DFT results

* chalcopyrite ZnSnAs2 (I-42d), Si substituting for Sn, 1 in 8: r²SCAN energy of substitution 0.11 eV
* CaNi2Zn3 (P6/mmm), Fe substituting for Ni, 1 in 12: HSE (remark: doubtful) energy of substitution 1.15 eV
* tetragonal AgCuHgGeSe4 (I-4), In atom occupying a Hg lattice site, on 1 of 4 sublattice sites: HSE (remark: doubtful: it includes the strain energy of another functional's geometry) energy of substitution -0.07 eV
* orthorhombic ordered BaSe0.25Te0.75 (Cmmm), P atom occupying a Se lattice site, on 1 of 4 sublattice sites: optB86b-vdW (remark: doubtful: it includes the strain energy of another functional's geometry) energy of substitution 3.07 eV
* HfZr2S4Se2 (P3m1), Lu substituting for Hf, 1 in 4: HSE06+D3(BJ) (remark: doubtful: it includes the strain energy of another functional's geometry) energy of substitution 0.51 eV
* Na2Te2O7 (Imma), Ag substituting for Na (site 1 of 2), 1 in 8: HSE (remark: doubtful: it includes the strain energy of another functional's geometry) energy of substitution 3.34 eV
* chalcopyrite CuAlS2 (I-42d), Sn substituting for Cu, 1 in 10: r2SCAN+D3(BJ)-ATM energy of substitution 3.55 eV
* triclinic GaPO2S2 (P1), Sb atom occupying a P lattice site, on 1 of 6 sublattice sites: MACE-MPA-0 (machine-learned potential) energy of substitution 2.45 eV
* B20 NiSi, Be atom occupying a Ni lattice site, on 1 of 16 sublattice sites: LDA (remark: doubtful: it includes the strain energy of another functional's geometry) energy of substitution 2.29 eV
* rhombohedral Bi2Se3, I atom occupying a Se lattice site (3-fold site), on 1 of 21 sublattice sites: BEEF-vdW (remark: doubtful: it includes the strain energy of another functional's geometry) energy of substitution 0.08 eV
* hexagonal ordered NbS0.5Se1.5 (P-6m2), Sb atom occupying a Nb lattice site (site 1 of 3), on 1 of 12 sublattice sites: r2SCAN+D3(BJ) energy of substitution 4.07 eV
* rhombohedral VMo4 (R-3m), Nb atom occupying a vanadium lattice site, on 1 of 7 sublattice sites: r²SCAN energy of substitution 0.18 eV
* cubic PdSe2, Y atom occupying a Pd lattice site, on 1 of 8 sublattice sites: LDA (remark: doubtful: it includes the strain energy of another functional's geometry) energy of substitution -2.15 eV
* BeAl2SiN4 (I-42m), Zn substituting for Al, 1 in 16: r²SCAN energy of substitution 4.80 eV
* L10 VIr (P4/mmm), As substituting for Ir, 1 in 16: HSE energy of substitution 0.05 eV
* monoclinic Ti3TaC (C2/m), F atom occupying a C lattice site, on 1 of 6 sublattice sites: HSE (remark: doubtful: it relaxed to a cell whose proportions differ from the given one's by over 8%) energy of substitution -1.40 eV
* orthorhombic YAlGeO5 (Pbam), N atom occupying an O lattice site (next to 2 Ge), on 1 of 20 sublattice sites: HSE (remark: doubtful: it includes the strain energy of another functional's geometry) energy of substitution 5.43 eV
* A15 V3Pd (Pm-3n), Ru atom occupying a vanadium lattice site, on 1 of 24 sublattice sites: r²SCAN energy of substitution -0.24 eV
* tetragonal ZrAuGa2 (P4/mmm), Li atom occupying a Ga lattice site, on 1 of 16 sublattice sites: r2SCAN+SOC (remark: doubtful: it includes the strain energy of another functional's geometry) energy of substitution 0.09 eV
* InGaS3 (P61), Ge substituting for Ga, 1 in 6: LDA (remark: doubtful: it includes the strain energy of another functional's geometry) energy of substitution 1.90 eV
* hexagonal Zr2Se (P6_3/mmc), Cl atom occupying a Se lattice site, on 1 of 8 sublattice sites: HSE energy of substitution 1.32 eV
* orthorhombic GeGa2O4 (Ama2), Al atom occupying a Ga lattice site, on 1 of 12 sublattice sites: SOGGA (remark: doubtful: it includes the strain energy of another functional's geometry) energy of substitution -2.61 eV
* tetragonal LaRu2In2B (P4/mmm), C atom occupying a B lattice site, on 1 of 4 sublattice sites: r2SCAN+SOC energy of substitution 1.00 eV
* tetragonal RuIr6Ga (P4/mmm), Hg atom occupying a Ga lattice site, on 1 of 4 sublattice sites: GGA-PBEsol energy of substitution 2.32 eV
* tetragonal YIn6GaN8 (P-42m), Hg atom occupying an In lattice site (site 3 of 3), on 1 of 12 sublattice sites: PET-OMat-S (machine-learned potential) energy of substitution 2.83 eV
* Ge2SnF8 (C2/m), O substituting for F (site 3 of 3), 1 in 24: rVV10 energy of substitution 2.38 eV
* Ba3Hg10In (C2/m), Ag substituting for Hg (10-fold site), 1 in 20: BEEF-vdW (remark: doubtful: it includes the strain energy of another functional's geometry) energy of substitution 0.14 eV
* MoPt2-type WPt2, Sn atom occupying a Pt lattice site, on 1 of 18 sublattice sites: r²SCAN energy of substitution 1.98 eV
* trigonal Ga5AlP5As (P3m1), N atom occupying a P lattice site (site 1 of 5), on 1 of 15 sublattice sites: LDA (remark: doubtful: it includes the strain energy of another functional's geometry) energy of substitution 0.14 eV
* monoclinic Ga8PAs6Sb (Pm), Se atom occupying an As lattice site (site 6 of 6), on 1 of 12 sublattice sites: SevenNet-0 (machine-learned potential) energy of substitution -0.40 eV
* Sr3Pt7Au2 (C2/m), Cd substituting for Au, 1 in 6: r²SCAN energy of substitution -0.18 eV
* tetragonal MgLa2Rh3Ge4 (P-4m2), K atom occupying a La lattice site, on 1 of 8 sublattice sites: r²SCAN energy of substitution 3.10 eV